formula; case; method; remark; energy relative to the wurtzite phase [meV per formula unit]
cubic rocksalt (B1) AlN with 25% scandium substitution on the cation sublattice; stress-free, Al₃₆Sc₁₂N₄₈ SQS supercell, one configuration; DFT (PBEsol); the same calculation in r2SCAN+rVV10 missed its lab check; 19.8
layered hexagonal (held flat) AlN with Sc on 50% of the cation sites; stress-free, one quasi-random Al24Sc24N48 cell; HSE06 on r2SCAN+rVV10 geometries; not checked against measurements; 12.0
Ga-doped zinc-blende Al₀.₆₇Sc₀.₃₃N (8.33% of cations replaced); stress-free, Al₂₈Sc₁₆Ga₄N₄₈ SQS supercell, one configuration; DFT-LDA; not checked against measurements; 94.6
sphalerite-type Al₀.₇₅Sc₀.₂₅N with Si occupying 18.8% of the cation sublattice and compensating vacancies occupying 6.25% of it; stress-free, Al₂₄Sc₁₂Si₉N₄₈ SQS supercell, one configuration; r2SCAN+rVV10; not checked against measurements; 62.5
Ca-Ta co-doped h-BN-like GaN (25% Ca, 12.5% Ta of cation sites), constrained to be planar; stress-free, Ga₃₀Ca₁₂Ta₆N₄₈ SQS supercell, one configuration; r2SCAN+rVV10; not checked against measurements; 215.5
layered hexagonal (held flat) AlN with In on 41.7% of the cation sites; stress-free, one quasi-random Al28In20N48 cell; DFT (r2SCAN); not checked against measurements; 356.1
zinc blende AlN with Zn on 16.7% of the cation sites and Ti on 16.7% of the cation sites; stress-free, one quasi-random Al32Zn8Ti8N48 cell; DFT-LDA; not checked against measurements; 17.4
Zr-doped layered hexagonal AlN with charge-compensating cation vacancies (Zr on 12.5%, vacancies on 4.17% of cation sites), layers held flat; stress-free, Al₄₀Zr₆N₄₈ SQS supercell, one configuration; DFT-LDA; not checked against measurements; 108.7
zinc blende ZnO with Li on 16.7% of the cation sites and B on 16.7% of the cation sites; stress-free, one quasi-random Zn32Li8B8O48 cell; DFT-LDA; not checked against measurements; -5.8
layered hexagonal AlN doped with 41.7 cat% Sc, held flat; stress-free, Al₂₈Sc₂₀N₄₈ SQS supercell, one configuration; DFT (r2SCAN); not checked against measurements; 47.7
cubic rocksalt (B1) GaN with 4.17% scandium substitution on the cation sublattice; stress-free, Ga₄₆Sc₂N₄₈ SQS supercell, one configuration; HSE06 on r2SCAN+rVV10 geometries; the same calculation in r2SCAN+rVV10 missed its lab check; 877.1
Zn-V co-doped h-BN-like AlN (33.3% Zn, 16.7% V of cation sites), constrained to be planar; stress-free, Al₂₄Zn₁₆V₈N₄₈ SQS supercell, one configuration; r2SCAN+rVV10; not checked against measurements; 178.4
Ca-doped zinc-blende ZnO (4.17% of cations replaced); stress-free, Zn₄₆Ca₂O₄₈ SQS supercell, one configuration; DFT-LDA; not checked against measurements; 15.4
cubic rocksalt (B1) Al₀.₈₃Sc₀.₁₇N with 2.08% indium substitution on the cation sublattice; stress-free, Al₃₉Sc₈InN₄₈ SQS supercell, one configuration; DFT (r2SCAN); the same calculation in r2SCAN+rVV10 missed its lab check; 272.1
ZB AlN containing 8.33% magnesium and 8.33% zirconium (cation basis); stress-free, Al₄₀Mg₄Zr₄N₄₈ SQS supercell, one configuration; DFT-LDA; not checked against measurements; 53.2
layered hexagonal ZnO doped with 4.17 cat% Be, held flat; stress-free, Zn₄₆Be₂O₄₈ SQS supercell, one configuration; DFT (r2SCAN); not checked against measurements; 137.2
rs-AlN doped with 2.08 cation% Mg and 2.08 anion% O; stress-free, Al₄₇MgN₄₇O SQS supercell, one configuration; HSE06 on r2SCAN+rVV10 geometries; the same calculation in r2SCAN+rVV10 missed its lab check; 280.1
Yb-doped zinc-blende AlN (8.33% of cations replaced); stress-free, Al₄₄Yb₄N₄₈ SQS supercell, one configuration; r2SCAN+rVV10; not checked against measurements; 60.5
Ca-Ti co-doped h-BN-like GaN (25% Ca, 25% Ti of cation sites), constrained to be planar; stress-free, Ga₂₄Ca₁₂Ti₁₂N₄₈ SQS supercell, one configuration; r2SCAN+rVV10; not checked against measurements; 190.7
layered hexagonal AlN doped with 33.3 cat% Yb, held flat; stress-free, Al₃₂Yb₁₆N₄₈ SQS supercell, one configuration; DFT (PBEsol); not checked against measurements; 143.0
sphalerite-type AlN with Zr occupying 6.25% of the cation sublattice and compensating vacancies occupying 2.08% of it; stress-free, Al₄₄Zr₃N₄₈ SQS supercell, one configuration; HSE06 on r2SCAN+rVV10 geometries; not checked against measurements; 67.1
Si-doped rocksalt AlN with Si on 6.25% of cation sites and charge-compensating cation vacancies on 2.08%; stress-free, Al₄₄Si₃N₄₈ SQS supercell, one configuration; DFT-LDA; the same calculation in r2SCAN+rVV10 missed its lab check; 190.7
zinc blende GaN with Hf on 6.25% of the cation sites and compensating vacancies on 2.08% of the cation sites; stress-free, one quasi-random Ga44Hf3N48 cell; DFT (r2SCAN); not checked against measurements; 24.3
Hf-doped rocksalt GaN with Hf on 12.5% of cation sites and charge-compensating cation vacancies on 4.17%; stress-free, Ga₄₀Hf₆N₄₈ SQS supercell, one configuration; HSE06 on r2SCAN+rVV10 geometries; the same calculation in r2SCAN+rVV10 missed its lab check; 635.2